Task: estimate the AM05+U result for Fe-site Sn (SnFe) (4-fold site) in iron(II,III) oxide (Fe₃O₄) [I4₁/amd] (1 in 12).
Answer: electronic DOS in a window of about ±0.4 eV centered on the Fermi energy 0.149 states/eV per atom, spin polarisation near the Fermi level -99.36 %, cell spin magnetic moment 50 μ_B and maximum site-projected spin moment 4.332 μ_B

Task: estimate the HSE06 result for SrPt₃Si₂ [P6₃/mmc] (remark: doubtful).
Answer: electronic DOS in a window of about ±0.4 eV centered on the Fermi energy 0.364 states/eV per atom

Task: estimate the OFR2 result for a neutral Fe-site vacancy (VFe) (site 2 of 2) in Fe₆GaGe [P6̄m2] (24-atom cell).
Answer: electronic DOS in a window of about ±0.4 eV centered on the Fermi energy 0.680 states/eV per atom, spin polarisation near the Fermi level -22.20 %, cell spin magnetic moment 37.13 μ_B and maximum site-projected spin moment 2.298 μ_B

Q: What does r2SCAN give for Ca-site Ti (TiCa) (20-fold site) in CaNi₂Ga [C2/m] (1 in 9)?
A: The electronic DOS in a window of about ±0.4 eV centered on the Fermi energy is 0.549 states/eV per atom, the spin polarisation near the Fermi level is 5.34 %, the cell spin magnetic moment is 1.502 μ_B and the maximum site-projected spin moment is 1.298 μ_B.

Task: estimate the optB88-vdW result for MgScTi₄Ni₆ [I4/mmm].
Answer: electronic DOS in a window of about ±0.4 eV centered on the Fermi energy 1.052 states/eV per atom

Task: estimate the optPBE-vdW result for CrRh₇ [Fm3̄m].
Answer: electronic DOS in a window of about ±0.4 eV centered on the Fermi energy 1.202 states/eV per atom, spin polarisation near the Fermi level 15.76 % and maximum site-projected spin moment 2.274 μ_B

Q: What does r2SCAN give for Co-site Ni (NiCo) in ZrCo₄Pd [F4̄3m] (1 in 16)?
A: The electronic DOS in a window of about ±0.4 eV centered on the Fermi energy is 0.937 states/eV per atom, the spin polarisation near the Fermi level is -61.32 %, the cell spin magnetic moment is 23.69 μ_B and the maximum site-projected spin moment is 1.835 μ_B.

Q: What does LDA give for Y-site Sc (ScY) (17-fold site) in Y₃Ag₃Ga₈ [C2/m] (1 in 6)?
A: The electronic DOS in a window of about ±0.4 eV centered on the Fermi energy is 0.309 states/eV per atom.

Task: estimate the PBEsol result for a neutral Ca interstitial (Caᵢ) in CaSc₂In₉ [P4/mmm] (24-atom cell).
Answer: electronic DOS in a window of about ±0.4 eV centered on the Fermi energy 0.461 states/eV per atom

Task: estimate the LDA result for Bi-site As (AsBi) in Ca₅Bi₃ [P6₃/mcm] (1 in 12).
Answer: electronic DOS in a window of about ±0.4 eV centered on the Fermi energy 0.324 states/eV per atom

Task: estimate the r2SCAN result for a neutral Fe antisite on the Pt site (FePt) (next to 11 Fe and 1 Mn) in MnFe₈Pt₂Pd [Pm] (24-atom cell) (remark: not the ground state).
Answer: electronic DOS in a window of about ±0.4 eV centered on the Fermi energy 0.669 states/eV per atom, spin polarisation near the Fermi level -54.70 %, cell spin magnetic moment 57.37 μ_B and maximum site-projected spin moment 3.571 μ_B

Task: estimate the HSE06 result for Ag-site Mg (MgAg) (4-fold site) in BaAg₂BiP [P4/nmm] (1 in 16).
Answer: electronic DOS in a window of about ±0.4 eV centered on the Fermi energy 0.171 states/eV per atom

Q: What does r2SCAN give for YRu4As6P6 [R-3]?
A: The electronic DOS in a window of about ±0.4 eV centered on the Fermi energy is 0.260 states/eV per atom and the formation energy referenced to the Im3̄ phases of YRu₄P₁₂ and YRu₄As₁₂ is 30.73 meV per atom.

Q: What does LDA give for LiIrPb₂O₆ [R3]?
A: The electronic DOS in a window of about ±0.4 eV centered on the Fermi energy is 0.376 states/eV per atom.

Task: estimate the HSE06 result for Ir substituting for Pt (next to 12 Pt) in Pt7Cu [Fm-3m] (1 in 28).
Answer: electronic DOS in a window of about ±0.4 eV centered on the Fermi energy 0.835 states/eV per atom

Task: estimate the r²SCAN+D3(BJ)-ATM+SOC result for a neutral S-site vacancy (VS) (site 2 of 3) in Ti₂Pt₂S₃Se₅ [Pm] (24-atom cell).
Answer: electronic DOS in a window of about ±0.4 eV centered on the Fermi energy 0.312 states/eV per atom

Q: What does vdW-DF-cx give for Mg₁₄InBi [P6̄m2]?
A: The electronic DOS in a window of about ±0.4 eV centered on the Fermi energy is 0.422 states/eV per atom.

Task: estimate the HSE06 result for Pt2Pd9Cu [P4/mmm].
Answer: electronic DOS in a window of about ±0.4 eV centered on the Fermi energy 0.967 states/eV per atom, arithmetic mean of the Voigt and Reuss shear moduli 45.25 GPa, modulus of elasticity (Hill average) 125.6 GPa, elastic stiffness constant C11 220.2 GPa, elastic stiffness constant C12 171.1 GPa and elastic stiffness constant C13 169.1 GPa

Q: What does SCAN+rVV10 give for Cd substituting for Au in NiAu4Cu2 [I4/mmm] (6.25% Cd)?
A: The electronic DOS in a window of about ±0.4 eV centered on the Fermi energy is 0.449 states/eV per atom.

Task: estimate the MS-PBEl result for Nb-site Zn (ZnNb) in WC-type niobium nitride (12.5% Zn).
Answer: electronic DOS in a window of about ±0.4 eV centered on the Fermi energy 0.406 states/eV per atom

Q: What does rMS-RPBEl give for the neutral He interstitial (Heᵢ) in Ta₃CrSe₈ [P6̄m2] (36-atom cell) (remark: not the ground state)?
A: The electronic DOS in a window of about ±0.4 eV centered on the Fermi energy is 0.554 states/eV per atom, the spin polarisation near the Fermi level is 10.99 %, the cell spin magnetic moment is 9.354 μ_B and the maximum site-projected spin moment is 2.637 μ_B.

Q: What does r²SCAN-L give for In-site Mg (MgIn) in InSnSb [P6₃mc] (12.5% Mg)?
A: The electronic DOS in a window of about ±0.4 eV centered on the Fermi energy is 0.358 states/eV per atom.

Task: estimate the PBEsol result for Sc3MnS6 [R3].
Answer: electronic DOS in a window of about ±0.4 eV centered on the Fermi energy 0.272 states/eV per atom, spin polarisation near the Fermi level 79.92 % and maximum site-projected spin moment 3.487 μ_B

Q: What does LDA give for MoSiC2 [P1]?
A: The electronic DOS in a window of about ±0.4 eV centered on the Fermi energy is 0.388 states/eV per atom.

Task: estimate the r2SCAN result for a neutral Pd antisite on the Pt site (PdPt) (site 2 of 5) in MnPt₁₄Pd [P4/mmm] (32-atom cell).
Answer: electronic DOS in a window of about ±0.4 eV centered on the Fermi energy 1.234 states/eV per atom, spin polarisation near the Fermi level 1.70 %, cell spin magnetic moment 13.36 μ_B and maximum site-projected spin moment 4.190 μ_B

Q: What does r2SCAN give for ZrAgInSn [Pmmm]?
A: The electronic DOS in a window of about ±0.4 eV centered on the Fermi energy is 0.364 states/eV per atom and the formation energy referenced to the P4/mmm phases of ZrAgIn₂ and ZrAgSn₂ is -21.43 meV per atom.

Task: estimate the SCAN+rVV10 result for TaTi3Ru2Rh2Co4Al4 [Fmm2].
Answer: electronic DOS in a window of about ±0.4 eV centered on the Fermi energy 0.671 states/eV per atom

Q: What does r²SCAN+rVV10 give for W substituting for Zr in Y3Zr2N4 [P-3m1] (1 in 8)?
A: The electronic DOS in a window of about ±0.4 eV centered on the Fermi energy is 0.369 states/eV per atom.

Task: estimate the r2SCAN result for Ag-site vanadium in L1₂-ordered Pt₃Ag (1 in 8).
Answer: electronic DOS in a window of about ±0.4 eV centered on the Fermi energy 0.861 states/eV per atom

Q: What does r2SCAN give for Zn-site Ga (GaZn) in Mg₅Ag₅Zn₂ [C2/m] (1 in 6)?
A: The electronic DOS in a window of about ±0.4 eV centered on the Fermi energy is 0.284 states/eV per atom.

Task: estimate the r2SCAN result for Ni2InSn3 [Pn-3m].
Answer: electronic DOS in a window of about ±0.4 eV centered on the Fermi energy 0.332 states/eV per atom

Task: estimate the HSE06 result for pentamolybdenum trisilicide (Mo₅Si₃) [C2/c].
Answer: electronic DOS in a window of about ±0.4 eV centered on the Fermi energy 0.464 states/eV per atom